DFT results

When MnCd3Se4 (No. 160) is calculated with PBEsol (remark: not the ground state), the incompressibility is 53 GPa.
When Al3In2As2Sb3 (No. 160) is calculated with HSE06, the volume per atom is 28.9 Å³/atom.